Within r²SCAN on r²SCAN+rVV10 geometries, a surface Al atom (bonded to 3 N, and to C of the adsorbate; 0.1 Å above the adsorbate-free surface's top heavy atom) beside reacted AlMe2(OiPr) (split into C4H10AlO (on Al and N) and CH3 (on Al)) on bare, unpassivated (10-10) AlN (areal coverage of 0.59 per square nanometer) (remark: other products may be lower) is found to have an Al Bader charge (ground state) of 2.37 e and a net Bader charge of the core-ionized aluminum atom, core-hole charge included of 2.57 e.
A surface Al atom (bonded to 3 O, and to Cl of the adsorbate; 0.5 Å above the adsorbate-free surface's top heavy atom) beside the adsorbed product of the step BCl3 → BCl2* + Cl* on clean α-Al2O3(0001) surface (areal coverage of 0.73 per square nanometer) was studied in r²SCAN on r²SCAN+rVV10 geometries (remark: the product may have lower forms), where its Al Bader charge (ground state) equals 2.47 e and its net Bader charge of the core-ionized aluminum atom, core-hole charge included equals 2.89 e.